DFT results

CoPdNi (100) surface [C2/m, #12], 15.9 Å thick by DFT-PBEsol => γ_surf 2.08 J/m²
MgZn3SSe3 [P3m1, #156], neutral Li_i center, pure-element reservoirs, 32-atom supercell by SCAN+rVV10 (remark: doubtful: it includes the strain energy of another functional's geometry) => E_form 0.71 eV
BaSr, (10-10) film, about 11 Å thick, with Ca for the outermost Ba by rMS-RPBEl => electron work function 2.52 eV
NbW3S6Se2 [P-6m2, #187], neutral Se_W center (site 2 of 2), pure-element reservoirs, 36-atom supercell by OFR2 (remark: doubtful: it includes the strain energy of another functional's geometry) => E_form 5.52 eV
HfSn2SiO8 [Immm, #71], neutral Va_Sn center, 24 atoms per supercell by DFT-r2SCAN => total magnetization of the cell 3.998 Bohr magnetons, highest spin moment of any atom 0.501 Bohr magnetons
Ti3C2Si MAX phase, La_Ti center (6-fold site), La doping level: 16.7% by PBEsol+DMFT => largest long-lived d-shell local moment in the paramagnetic state 0.054 Bohr magnetons, highest instantaneous on-site magnetic moment of the d electrons 1.540 Bohr magnetons
MgCdZn2Te4 [Amm2, #38], Hg_Zn center, 1 in every 8 substituted by r²SCAN+SOC => theoretical width of the largest electronic gap close to EF 1.247 eV, theoretical HOMO-LUMO gap 1.247 eV
PdAu2Sn6, (100) film, about 10 Å thick (on the ordered crystal's own axes), with Ge for the outermost Sn by DFT (LDA) (remark: doubtful) => density of states N(E) averaged over approximately EF ± 0.2 eV 0.563 states/eV per atom
B3 ZnO, Pb_Zn center, 1 in every 16 substituted by DFT-r2SCAN => a-axis length 4.607 Å, average distance from the dopant site to its 4 nearest neighbors 2.315 Å, per-atom volume change ΔV/V0 3.641 %
BSe [Fmm2, #42], 2D form, thickness of 2 layers by HSE06+D3 => average nearest-neighbor distance 1.894 Å
Hf2TiN2 [C2/m, #12], S_N center (next to 5 Hf and 1 Ti), 1 in every 12 substituted by DFT-r2SCAN => density of states N(E) averaged over approximately EF ± 0.4 eV 0.403 states/eV per atom
Sc3RuGa2AlZn2 [Amm2, #38] by PET-MAD-S 1.6 (machine-learned potential) => volume per atom 17.2 A^3/atom
FePt3 (10-11) surface [P63/mmc, #194], 9.7 Å thick by TASK => net magnetic moment μ 1.18 μB/atom
Ti2MoAu [P4/mmm, #123], neutral Va_Au center, 32 atoms per supercell by DFT-r2SCAN => average nearest-neighbor outward relaxation at the defect site -0.031 Å, largest atomic shift in the host crystal 0.055 Å
SnSb2Te4 [R-3m, #166], I_Te center (3-fold site), 1 in every 16 substituted by optB88-vdW (remark: doubtful: it includes the strain energy of another functional's geometry) => ΔE_sub -0.11 eV
NiAs-type IrSn [P63/mmc, #194], Co_Sn center, Co doping level: 16.7% by DFT-r2SCAN => a-axis length 3.939 Å, lattice parameter c 5.597 Å, average distance from the dopant site to its 6 nearest neighbors 2.554 Å, per-atom volume change ΔV/V0 -3.161 %
LiH2N [C2/c, #15], 2D form, thickness of 2 layers by rVV10 => E_vac − E_VBM 4.48 eV
Mg4PtCu [I422] by PET-OMat-S (machine-learned potential) => lowest ω_opt(Γ) (< 0 if imaginary) 118.4 cm-1
Bi3SbS2Te4 [Pm, #6], 2D form, thickness of 2 layers by DFT (LDA) (remark: doubtful) => electron affinity 4.81 eV
ScNbP (001) surface [Pnma, #62], 12.3 Å thick by DFT-PBEsol => γ_surf 2.05 J/m²
ilmenite-type LiNbO3 by r²SCAN+rVV10 => theoretical width of the largest electronic gap close to EF 4.410 eV, theoretical HOMO-LUMO gap 4.410 eV; vs lab value: LiNbO3 (R3c): optical gap = 3.8 eV (optical absorption)
CaZnTeO5 (010) surface [C2/c, #15], 9.2 Å thick by DFT-HSE06 => theoretical band-gap energy 3.35 eV
Ta8Mo [I4/mmm, #139] by DFT-PBEsol => lowest ω_opt(Γ) (< 0 if imaginary) 82.74 cm-1
YScCTe (11-20) surface [P63mc, #186], 3.7 Å thick by DFT-PBEsol => E_vac − E_VBM 4.20 eV
Ti3Ir2Si3 [Cmcm, #63], neutral Va_Ti center (10-fold site), 48 atoms per supercell by DFT-HSE06 => density of states N(E) averaged over approximately EF ± 0.4 eV 0.448 states/eV per atom
MgCd3S2Te2 (010) surface [Cm, #8], 8.7 Å thick by DFT-PBEsol => E_vac − E_VBM 5.71 eV
In2HfSiO7 [Cm, #8], Ge_In center, 1 in every 6 substituted by DFT-HSE06 => theoretical width of the largest electronic gap close to EF 4.188 eV, theoretical HOMO-LUMO gap 0.000 eV
Sc5SeS5 [C2/m, #12] by DFT-HSE06 (remark: doubtful: it includes the strain energy of another functional's geometry) => formation energy from the elements -2.07 eV atom⁻¹
MnCu3Fe6Al6 [C2] by DFT-PBEsol => formation energy from the elements -0.18 eV atom⁻¹
Ta3Ge2 [P4/mbm, #127] by DFT-PBEsol => bulk elastic modulus 206 GPa
Sr2Ca2MgIn3 [R3m] by DFT-PBEsol => volume per atom 30.1 A^3/atom
monoclinic Na3FeF6, neutral Va_F center (site 1 of 3), pure-element reservoirs, 40-atom supercell by r²SCAN+rVV10 (remark: doubtful: it includes the strain energy of another functional's geometry) => E_form 4.81 eV